Compound & Space group & Theory & CBM effective mass [m_0] \\
\hline
spinel zinc indate & - & DFT-LDA & 0.19 \\
ScInGe2O7 & C2, monoclinic & WC & 0.35 \\